[rev-vdW-DF2] BiSbTl₂ [P4̄m2]: density of states within about 0.2 eV of the Fermi level = 0.224 states/eV per atom, mean Fermi velocity = 5.588 10⁵ m/s
[DFT (PBE)] B₂FePt₃ [Fmm2]: density of states within about 0.2 eV of the Fermi level = 0.708 states/eV per atom, spin polarisation near the Fermi level = -43.66 %, largest spin moment on one atom = 2.571 μB
[SCAN] C₂MoSi [P3m1], +3% uniaxial deformation along [0001], cell otherwise fixed: density of states within about 0.2 eV of the Fermi level = 0.277 states/eV per atom, mean Fermi velocity = 3.824 10⁵ m/s
[DFT (PBE)] CK₆Se [P6̄m2], at 12 GPa: density of states within about 0.2 eV of the Fermi level = 0.449 states/eV per atom
[DFT (PBE)] ordered Ta₀.₈Nb₀.₂C [R3̄m], (0001) in-plane biaxial strain of -0.5%: density of states within about 0.2 eV of the Fermi level = 0.351 states/eV per atom, energy relative to the unstrained cell = 1.086 meV/atom, mean in-plane stress, positive in tension = -3.060 GPa
[LAK] MoN₂V [P6₃/mmc], (0001) in-plane biaxial strain of -1.6%: density of states within about 0.2 eV of the Fermi level = 0.252 states/eV per atom
[rSCAN] AuCdCuLa [F4̄3m]: density of states within about 0.2 eV of the Fermi level = 0.856 states/eV per atom, mean Fermi velocity = 4.705 10⁵ m/s
[PBE+D3(BJ)] S₄SbTa [Cm], at 1.5 GPa: density of states within about 0.2 eV of the Fermi level = 0.237 states/eV per atom
[r2SCAN meta-GGA] C₂Ni₃Ru₃Sc₂ [P4̄m2], (001) in-plane biaxial strain of -2%: density of states within about 0.2 eV of the Fermi level = 0.596 states/eV per atom, energy relative to the unstrained cell = 12.62 meV/atom, mean in-plane stress, positive in tension = -8.357 GPa
[DFT-LDA] gallium antimonide [R3̄m], at 2 GPa: density of states within about 0.2 eV of the Fermi level = 0.492 states/eV per atom, mean Fermi velocity = 13.46 10⁵ m/s
[DFT (PBEsol)] ordered Ta₀.₂₅Nb₀.₇₅W [Cmmm]: density of states within about 0.2 eV of the Fermi level = 0.666 states/eV per atom
[DFT (PBEsol)] VBiAl2O6 [R3], on the lattice of ScBiAl2O6: density of states within about 0.2 eV of the Fermi level = 0.547 states/eV per atom, spin polarisation near the Fermi level = 100 %, largest spin moment on one atom = 1.862 μB
[r2SCAN meta-GGA] Au₂La₂MgSn [P3m1], using the Y₂Au₂MgSn cell parameters: density of states within about 0.2 eV of the Fermi level = 0.942 states/eV per atom
[DFT (PBE)] NbO₃Pb [Pm3̄m], using the BaNbO₃ cell parameters: density of states within about 0.2 eV of the Fermi level = 0.418 states/eV per atom
[DFT (PBEsol)] CNTaW [R3m], +1.5% strain applied along the [0001] axis: density of states within about 0.2 eV of the Fermi level = 0.310 states/eV per atom, mean Fermi velocity = 6.764 10⁵ m/s, energy relative to the unstrained cell = 2.267 meV/atom, uniaxial stress, positive in tension = 4.619 GPa
[DFT-LDA] Ag5PdSn2 [Pmm2]: density of states within about 0.2 eV of the Fermi level = 0.282 states/eV per atom